DFT results

Ca₂Pd₁₂P₇ (P3̄) by r2SCAN -> volume 15.6 A^3/atom